Calculated properties

SrMgHfPt₂ (space group I-4m2), (100) surface plane, d_slab = 6.5 Å
functional: TM
workfunction: 3.53 eV